DFT results

- hexagonal MnFeP: DFT (PBE) magnetic anisotropy field μ₀H_K calculated with PBE -0.1 T, magnetic hardness factor in GGA-PBE 0.00, PBE upper limit on (BH)_max 0 kJ/m³, spontaneous magnetization μ_0M_s in GGA-PBE 1.42 T